First-principles data

crystal & symmetry & system & functional & calculated E_g [eV] \\
\hline
Ca₂NiCu (112̄0) surface & R3m, no. 160 & 6.1 Å thick film & DFT-HSE06 & 0.00 \\
PtNiAuGa & P4mm, no. 99 & - & DFT-r2SCAN & 0.00 \\
CsPbTlBr₆ (112̄0) surface & P312, no. 149 & 11.3 Å thick film & r2SCAN+rVV10 & 1.82 \\
Sc₄BiTe₃ & Cmmm, no. 65 & - & HSEsol+SOC & 0.00 \\